Relaxed structures from a DFT study of interstitial F at the Ga core of the 90° Shockley partial in GaSb (F-43m)

They can include metastable forms and reference structures, such as a clean host or a free molecule. Learned potentials proposed many of the starting structures, and made any amorphous part.

The defect in the dipole's cell (FGa288Sb288, charge -1), relaxed in r2SCAN:
577
Lattice="21.2393 -21.3152 0.0118 23.7565 21.3152 -0.032 0 0 17.3492" pbc="T T T"
Sb 22.115 -18.208 0.011
Ga 24.592 -17.311 0.011
Sb 16.972 -14.637 0.01
Ga 19.483 -13.75 0.013
Sb 11.882 -11.093 0.021
Sb 19.445 -11.089 0.01
Sb 26.922 -11.078 -0.002
Ga 21.955 -10.207 0.006
Sb 21.986 -7.547 0.008
Ga 24.494 -6.657 0.003
Ga 31.924 -6.715 0.026
Ga 9.304 -6.617 0.017
Ga 16.986 -6.647 0
Sb 31.966 -4.059 0.018
Sb 9.214 -3.955 0.018
Sb 24.612 -3.995 0.003
Ga 4.147 -3.1 0.018
Ga 19.657 -3.107 0
Ga 27.122 -3.097 -0.006
Sb 20.011 -0.46 0.002
Ga 1.228 0.449 0.034
Sb 22.857 3.105 -0.005
Sb 38.348 3.063 0.006
Sb 15.515 3.226 0.003
Ga 17.987 4.045 -0.007
Ga 25.379 4.013 -0.005
Ga 40.844 4.018 -0.009
Sb 33.097 6.607 0.024
Sb 18.088 6.681 -0.008
Sb 25.5 6.67 -0.001
Ga 35.627 7.527 -0.005
Ga 20.563 7.562 -0.013
Ga 28.021 7.55 0.002
Sb 13.111 10.201 -0.015
Sb 20.573 10.21 0.002
Sb 28.062 10.214 -0.002
Ga 15.604 11.037 0.028
Ga 23.057 11.108 -0.008
Ga 30.579 11.101 0.012
Sb 23.022 13.764 -0.01
Sb 30.555 13.77 -0.004
Ga 18.049 14.571 -0.015
Ga 25.513 14.658 -0.012
Sb 25.408 17.315 -0.019
Ga 20.4 18.182 -0.016
Sb 3.77 -0.445 0.099
Ga 8.603 0.435 0.078
Ga 33.073 3.913 0.07
Sb 15.58 13.677 0.068
Ga 34.465 -3.265 0.189
Ga 14.949 0.673 0.335
Sb 34.983 -0.684 0.694
Ga 12.655 0.676 1.33
Sb 37.622 -0.658 1.919
Sb 13.229 -3.855 2.005
Sb 11.884 3.154 2.015
Sb 28.165 -14.627 2.139
Sb 30.635 -11.078 2.135
Ga 13.175 -6.542 2.095
Ga 15.861 -3.045 2.139
Sb 31.104 -0.498 2.122
Ga 26.278 0.462 2.093
Ga 42.511 0.471 2.141
Ga 7.033 4.046 2.133
Sb 14.411 6.784 2.066
Ga 9.375 7.617 2.072
Ga 24.121 18.197 2.148
Sb 18.386 -18.193 2.179
Ga 20.877 -17.294 2.182
Sb 20.75 -14.642 2.177
Ga 15.657 -13.793 2.18
Ga 23.244 -13.757 2.173
Sb 15.652 -11.105 2.172
Sb 23.203 -11.102 2.17
Ga 33.162 -10.322 2.222
Ga 10.623 -10.158 2.194
Ga 18.177 -10.208 2.181
Ga 25.694 -10.206 2.171
Sb 33.117 -7.688 2.171
Sb 25.717 -7.553 2.169
Sb 10.636 -7.461 2.181
Sb 18.213 -7.535 2.187
Ga 20.742 -6.658 2.178
Ga 28.212 -6.674 2.163
Sb 5.456 -3.966 2.195
Sb 20.866 -3.994 2.184
Sb 28.303 -4.017 2.163
Ga 38.002 -3.274 2.168
Ga 30.798 -3.157 2.188
Ga 23.393 -3.093 2.168
Ga 7.964 -3.017 2.23
Sb 16.412 -0.434 2.239
Sb 23.728 -0.443 2.151
Ga 18.901 0.449 2.2
Ga 5.085 0.459 2.25
Sb 4.592 3.101 2.167
Sb 19.151 3.104 2.167
Sb 26.636 3.109 2.152
Ga 36.932 3.861 2.167
Ga 21.644 4.001 2.165
Ga 29.206 3.97 2.161
Ga 14.283 4.178 2.154
Sb 29.296 6.645 2.162
Sb 36.884 6.571 2.156
Sb 21.762 6.657 2.167
Ga 31.84 7.509 2.206
Ga 16.883 7.586 2.151
Ga 24.257 7.563 2.167
Sb 16.856 10.212 2.199
Sb 24.302 10.223 2.165
Sb 31.868 10.204 2.179
Ga 19.329 11.095 2.171
Ga 26.806 11.118 2.164
Sb 19.292 13.739 2.169
Sb 26.786 13.78 2.16
Ga 21.763 14.639 2.16
Ga 29.294 14.685 2.167
Sb 21.653 17.291 2.15
Sb 23.773 20.854 2.16
Ga 35.583 -6.824 2.28
Sb 34.287 3.01 2.291
Sb 35.56 -4.19 2.376
Sb 7.676 -0.356 2.415
Ga 33.549 0.444 2.611
Sb 12.672 -0.364 3.87
Ga 12.086 -2.956 4.228
Sb 41.224 -0.467 4.245
Ga 29.872 0.449 4.242
Ga 38.65 0.451 4.201
Ga 10.711 4.152 4.233
Sb 22.127 -18.203 4.35
Sb 16.969 -14.651 4.343
Sb 24.479 -14.657 4.343
Ga 19.481 -13.762 4.343
Ga 26.959 -13.769 4.336
Sb 19.448 -11.102 4.342
Sb 26.909 -11.123 4.335
Ga 29.393 -10.258 4.318
Ga 14.394 -10.155 4.33
Ga 21.958 -10.217 4.339
Sb 21.991 -7.558 4.338
Sb 29.384 -7.623 4.328
Sb 14.412 -7.462 4.303
Ga 31.887 -6.856 4.332
Ga 24.493 -6.659 4.335
Sb 31.882 -4.237 4.329
Sb 24.61 -4.002 4.331
Ga 19.621 -3.082 4.348
Ga 27.114 -3.106 4.327
Sb 27.384 -0.451 4.303
Ga 1.25 0.46 4.328
Sb 15.451 3.093 4.277
Sb 22.867 3.107 4.332
Sb 38.317 3.095 4.319
Sb 8.223 3.223 4.321
Ga 17.926 3.974 4.335
Ga 25.392 4.008 4.323
Ga 40.841 4.004 4.307
F 13.081 5.144 4.252
Sb 18.023 6.635 4.339
Sb 25.516 6.673 4.327
Sb 10.529 6.775 4.253
Ga 13.114 7.158 4.314
Ga 20.509 7.527 4.332
Ga 35.628 7.511 4.335
Ga 28.037 7.565 4.326
Sb 13.117 10.009 4.342
Sb 20.557 10.182 4.332
Sb 28.087 10.238 4.327
Ga 23.04 11.091 4.334
Ga 30.61 11.149 4.337
Sb 23.009 13.748 4.33
Sb 30.621 13.837 4.328
Ga 18.04 14.583 4.347
Ga 25.498 14.642 4.326
Sb 25.386 17.298 4.319
Ga 20.404 18.196 4.314
Ga 24.605 -17.307 4.351
Sb 11.882 -11.104 4.354
Ga 16.96 -6.606 4.353
Ga 9.389 -6.49 4.358
Sb 39.213 -4.08 4.362
Sb 17.047 -3.935 4.362
Sb 9.417 -3.781 4.359
Ga 4.115 -3.115 4.351
Sb 3.758 -0.456 4.352
Sb 19.988 -0.437 4.422
Ga 15.166 0.435 4.391
Ga 22.538 0.456 4.359
Sb 30.434 3.065 4.357
Sb 33.091 6.596 4.406
Ga 15.544 10.998 4.365
Sb 15.594 13.633 4.406
Ga 34.291 -3.292 4.541
Ga 33.055 3.899 4.466
Ga 8.785 0.661 4.693
Sb 33.802 -0.697 5.065
Ga 11.068 0.655 5.699
Sb 31.151 -0.67 6.261
Sb 37.664 -0.505 6.434
Ga 42.49 0.454 6.419
Sb 11.806 3.133 6.386
Ga 14.298 4.017 6.449
Sb 18.358 -18.206 6.513
Ga 20.856 -17.309 6.516
Sb 20.737 -14.653 6.517
Sb 28.165 -14.618 6.532
Ga 23.234 -13.77 6.514
Ga 15.704 -13.741 6.51
Sb 15.675 -11.071 6.494
Sb 23.191 -11.113 6.512
Sb 30.638 -11.08 6.494
Ga 33.154 -10.283 6.454
Ga 10.623 -10.163 6.522
Ga 18.198 -10.197 6.507
Ga 25.683 -10.223 6.501
Sb 25.699 -7.572 6.505
Sb 33.112 -7.649 6.522
Sb 10.635 -7.468 6.523
Sb 18.232 -7.535 6.502
Ga 20.756 -6.657 6.505
Ga 28.193 -6.712 6.498
Ga 13.171 -6.547 6.493
Sb 28.254 -4.067 6.502
Sb 5.429 -4.001 6.51
Sb 20.88 -4 6.5
Sb 13.218 -3.857 6.483
Ga 30.744 -3.273 6.477
Ga 37.96 -3.172 6.508
Ga 23.406 -3.099 6.501
Ga 7.925 -3.047 6.509
Sb 23.753 -0.451 6.515
Ga 26.259 0.48 6.493
Sb 4.594 3.115 6.512
Sb 19.13 3.094 6.512
Sb 26.617 3.124 6.502
Ga 21.637 3.988 6.501
Ga 29.167 4.008 6.495
Ga 37.039 3.99 6.526
Ga 7.046 4.058 6.506
Sb 21.756 6.649 6.499
Sb 29.281 6.672 6.504
Sb 36.95 6.659 6.502
Ga 16.841 7.541 6.529
Ga 24.257 7.547 6.495
Ga 31.817 7.548 6.541
Ga 9.386 7.606 6.463
Sb 16.84 10.179 6.52
Sb 24.299 10.207 6.498
Sb 31.86 10.229 6.515
Ga 19.32 11.061 6.501
Ga 26.803 11.098 6.497
Sb 19.299 13.706 6.499
Sb 26.774 13.759 6.492
Ga 21.76 14.644 6.495
Ga 29.279 14.656 6.491
Sb 21.656 17.302 6.488
Ga 24.127 18.208 6.487
Sb 23.8 20.87 6.463
Ga 35.592 -6.81 6.574
Sb 35.566 -4.178 6.647
Ga 15.814 -3.004 6.556
Sb 7.335 -0.436 6.618
Ga 4.856 0.453 6.559
Ga 18.674 0.454 6.583
Sb 34.52 3.063 6.635
Sb 14.378 6.662 6.566
Sb 16.073 -0.348 6.741
Ga 35.236 0.49 6.945
Sb 11.074 -0.414 8.206
Ga 30.137 0.452 8.542
Sb 14.446 -7.514 8.639
Ga 11.713 -3.001 8.557
Sb 27.552 -0.455 8.594
Sb 41.384 -0.467 8.626
Ga 38.901 0.436 8.553
Sb 30.473 3.094 8.635
Ga 10.683 4.079 8.563
Sb 10.651 6.712 8.597
Sb 13.113 10.197 8.649
Sb 22.116 -18.208 8.688
Ga 24.592 -17.311 8.686
Sb 24.475 -14.654 8.688
Sb 16.972 -14.637 8.684
Ga 19.483 -13.751 8.687
Ga 26.939 -13.722 8.683
Sb 11.882 -11.093 8.695
Sb 19.445 -11.089 8.683
Sb 26.922 -11.079 8.674
Ga 14.406 -10.191 8.667
Ga 21.955 -10.207 8.68
Ga 29.413 -10.2 8.656
Sb 29.425 -7.557 8.673
Sb 21.986 -7.547 8.681
Ga 24.494 -6.657 8.676
Ga 31.923 -6.713 8.68
Ga 9.304 -6.618 8.693
Ga 16.986 -6.647 8.675
Sb 31.967 -4.058 8.687
Sb 39.205 -4.103 8.654
Sb 9.214 -3.956 8.695
Sb 17.108 -3.988 8.668
Sb 24.612 -3.995 8.675
Ga 4.147 -3.1 8.693
Ga 19.657 -3.107 8.675
Ga 27.122 -3.097 8.667
Sb 20.011 -0.46 8.675
Ga 1.226 0.449 8.71
Ga 22.524 0.458 8.659
Sb 8.26 3.111 8.66
Sb 22.858 3.104 8.673
Sb 38.348 3.063 8.679
Sb 15.518 3.219 8.669
Ga 33.073 3.913 8.743
Ga 17.989 4.048 8.681
Ga 25.38 4.013 8.671
Ga 40.845 4.018 8.664
Sb 33.098 6.607 8.697
Sb 18.085 6.682 8.688
Sb 25.5 6.67 8.671
Ga 28.021 7.55 8.676
Ga 35.627 7.527 8.668
Ga 13.133 7.575 8.674
Ga 20.561 7.562 8.678
Sb 20.572 10.209 8.674
Sb 28.062 10.213 8.673
Ga 15.604 11.036 8.694
Ga 23.056 11.108 8.667
Ga 30.579 11.1 8.687
Sb 15.58 13.677 8.738
Sb 23.021 13.764 8.664
Sb 30.555 13.769 8.67
Ga 18.049 14.57 8.658
Ga 25.512 14.657 8.663
Sb 25.408 17.315 8.656
Ga 20.4 18.181 8.658
Sb 3.769 -0.446 8.774
Ga 8.602 0.434 8.754
Ga 34.465 -3.265 8.861
Ga 14.961 0.671 9.028
Sb 34.984 -0.684 9.368
Ga 12.665 0.662 10.013
Sb 37.622 -0.656 10.593
Sb 13.231 -3.861 10.68
Sb 11.881 3.154 10.7
Sb 28.189 -14.621 10.826
Sb 15.651 -11.106 10.845
Sb 23.201 -11.101 10.846
Sb 30.627 -11.1 10.817
Ga 33.126 -10.284 10.831
Ga 25.692 -10.205 10.844
Sb 33.11 -7.658 10.84
Sb 25.715 -7.552 10.844
Ga 28.209 -6.669 10.838
Ga 13.177 -6.547 10.77
Sb 28.302 -4.013 10.838
Ga 38.002 -3.272 10.842
Ga 15.863 -3.052 10.819
Ga 23.394 -3.094 10.841
Sb 31.103 -0.497 10.795
Sb 23.731 -0.444 10.824
Ga 26.28 0.463 10.766
Ga 42.509 0.472 10.815
Sb 4.59 3.101 10.846
Sb 19.154 3.1 10.848
Sb 26.64 3.108 10.825
Ga 36.932 3.861 10.841
Ga 21.648 3.999 10.845
Ga 29.209 3.969 10.834
Ga 7.026 4.055 10.797
Ga 14.298 4.139 10.799
Sb 29.298 6.644 10.835
Sb 36.883 6.57 10.83
Sb 21.774 6.655 10.845
Sb 14.353 6.751 10.85
Ga 9.422 7.585 10.761
Ga 16.848 7.557 10.848
Ga 24.267 7.563 10.843
Sb 24.304 10.223 10.839
Ga 19.326 11.083 10.844
Ga 26.807 11.118 10.839
Sb 19.288 13.731 10.843
Sb 26.787 13.781 10.835
Ga 21.76 14.634 10.835
Ga 29.295 14.686 10.842
Sb 21.65 17.287 10.825
Ga 24.118 18.194 10.822
Sb 23.771 20.852 10.834
Sb 18.384 -18.192 10.854
Ga 20.875 -17.294 10.857
Sb 20.746 -14.642 10.854
Ga 15.655 -13.794 10.853
Ga 23.238 -13.756 10.852
Ga 10.623 -10.159 10.868
Ga 18.177 -10.21 10.854
Sb 10.636 -7.463 10.855
Sb 18.214 -7.538 10.86
Ga 35.587 -6.82 10.948
Ga 20.742 -6.659 10.851
Sb 5.456 -3.965 10.87
Sb 20.868 -3.996 10.857
Ga 30.798 -3.156 10.857
Ga 7.965 -3.017 10.906
Sb 16.418 -0.441 10.926
Ga 18.907 0.445 10.878
Ga 5.083 0.459 10.925
Ga 31.841 7.508 10.879
Sb 16.851 10.19 10.861
Sb 31.869 10.203 10.853
Sb 35.56 -4.187 11.05
Sb 34.286 3.011 10.965
Sb 7.674 -0.355 11.09
Ga 33.549 0.444 11.285
Sb 12.671 -0.378 12.546
Ga 12.085 -2.971 12.903
Sb 41.224 -0.465 12.92
Ga 29.873 0.448 12.917
Ga 38.651 0.451 12.876
Sb 15.437 3.098 12.948
Ga 10.676 4.108 12.894
Sb 10.653 6.737 12.923
Sb 22.124 -18.203 13.025
Ga 24.6 -17.305 13.027
Sb 16.965 -14.651 13.017
Sb 24.481 -14.655 13.018
Ga 19.476 -13.762 13.018
Ga 26.962 -13.769 13.01
Sb 11.882 -11.106 13.029
Sb 19.447 -11.102 13.016
Sb 26.907 -11.122 13.009
Ga 29.391 -10.257 12.993
Ga 14.395 -10.158 13.004
Ga 21.956 -10.216 13.014
Sb 21.99 -7.557 13.013
Sb 29.38 -7.622 13.003
Sb 14.413 -7.466 12.978
Ga 31.878 -6.844 13.006
Ga 24.492 -6.658 13.01
Ga 16.962 -6.613 13.028
Ga 9.39 -6.494 13.033
Sb 31.879 -4.228 13.004
Sb 39.215 -4.074 13.036
Sb 24.61 -4.001 13.005
Sb 17.052 -3.944 13.037
Sb 9.415 -3.785 13.034
Ga 4.114 -3.115 13.026
Ga 19.625 -3.087 13.022
Ga 27.113 -3.102 13.002
Sb 3.755 -0.456 13.027
Sb 27.384 -0.449 12.977
Ga 1.247 0.459 13.003
Ga 22.543 0.453 13.033
Sb 22.876 3.103 13.007
Sb 30.436 3.064 13.032
Sb 38.315 3.096 12.994
Sb 8.206 3.23 12.998
Ga 17.923 3.979 13.009
Ga 25.399 4.008 12.998
Ga 40.839 4.004 12.982
Sb 18.038 6.635 13.014
Sb 25.525 6.672 13.001
Ga 20.525 7.529 13.007
Ga 35.628 7.51 13.01
Ga 13.129 7.595 13.006
Ga 28.044 7.565 13
Sb 13.115 10.219 13.014
Sb 20.558 10.182 13.007
Sb 28.089 10.238 13.002
Ga 15.616 11.025 13.04
Ga 23.043 11.091 13.008
Ga 30.611 11.148 13.011
Sb 23.009 13.748 13.004
Sb 30.622 13.837 13.003
Ga 18.05 14.592 13.021
Ga 25.499 14.642 13.001
Sb 25.385 17.298 12.993
Ga 20.407 18.198 12.989
Sb 19.995 -0.442 13.097
Ga 15.158 0.427 13.069
Ga 33.056 3.899 13.141
Sb 33.091 6.595 13.08
Sb 15.6 13.654 13.081
Ga 34.29 -3.29 13.215
Ga 8.792 0.663 13.364
Sb 33.802 -0.695 13.74
Ga 11.075 0.654 14.368
Sb 31.152 -0.669 14.938
Sb 11.82 3.143 15.041
Sb 37.664 -0.504 15.109
Ga 42.49 0.455 15.094
Ga 14.315 3.99 15.142
Sb 14.331 6.644 15.14
Ga 9.434 7.569 15.123
Sb 23.798 20.868 15.138
Sb 18.356 -18.205 15.187
Ga 20.854 -17.309 15.191
Sb 20.733 -14.653 15.189
Sb 28.189 -14.613 15.195
Ga 23.229 -13.768 15.184
Ga 15.703 -13.742 15.186
Sb 15.675 -11.072 15.17
Sb 23.19 -11.112 15.186
Sb 30.631 -11.105 15.16
Ga 10.624 -10.165 15.197
Ga 18.198 -10.199 15.183
Ga 25.681 -10.221 15.177
Ga 33.116 -10.245 15.193
Sb 25.697 -7.571 15.18
Sb 33.105 -7.62 15.201
Sb 10.635 -7.47 15.198
Sb 18.233 -7.538 15.178
Ga 20.757 -6.658 15.181
Ga 28.19 -6.707 15.172
Ga 13.172 -6.552 15.168
Sb 28.253 -4.064 15.176
Sb 5.43 -4 15.184
Sb 20.881 -4.001 15.177
Sb 13.221 -3.863 15.157
Ga 30.744 -3.272 15.157
Ga 37.96 -3.17 15.184
Ga 23.408 -3.1 15.177
Ga 7.925 -3.045 15.182
Ga 15.817 -3.007 15.225
Sb 23.755 -0.452 15.191
Ga 4.856 0.453 15.232
Ga 26.261 0.481 15.169
Sb 4.593 3.115 15.184
Sb 19.132 3.09 15.179
Sb 26.62 3.124 15.178
Ga 21.64 3.986 15.169
Ga 29.17 4.008 15.171
Ga 37.038 3.99 15.202
Ga 7.042 4.067 15.195
Sb 21.769 6.647 15.169
Sb 29.282 6.672 15.181
Sb 36.949 6.658 15.177
Ga 16.816 7.52 15.184
Ga 24.267 7.548 15.167
Ga 31.818 7.548 15.216
Sb 16.839 10.162 15.207
Sb 24.301 10.208 15.173
Sb 31.86 10.229 15.19
Ga 19.321 11.053 15.177
Ga 26.805 11.099 15.171
Sb 19.296 13.7 15.175
Sb 26.775 13.76 15.167
Ga 21.759 14.641 15.171
Ga 29.28 14.656 15.166
Sb 21.654 17.3 15.163
Ga 24.125 18.206 15.162
Ga 35.595 -6.807 15.256
Sb 35.566 -4.174 15.323
Sb 7.337 -0.43 15.288
Ga 18.678 0.45 15.255
Sb 34.519 3.063 15.311
Sb 16.076 -0.352 15.413
Ga 35.237 0.49 15.621
Sb 11.073 -0.413 16.873
Ga 11.713 -3.002 17.225
Ga 38.901 0.436 17.229
Ga 30.137 0.452 17.219
Ga 10.691 4.079 17.235
Ga 26.939 -13.722 17.342
Ga 14.406 -10.191 17.343
Ga 29.414 -10.201 17.326
Sb 29.425 -7.557 17.34
Sb 14.446 -7.514 17.315
Sb 39.206 -4.103 17.328
Sb 17.107 -3.988 17.341
Sb 27.552 -0.455 17.271
Sb 41.384 -0.467 17.301
Ga 22.524 0.458 17.333
Sb 8.267 3.112 17.334
Sb 30.473 3.094 17.312
Sb 10.653 6.712 17.29
Ga 13.134 7.58 17.28
Sb 24.475 -14.654 17.351
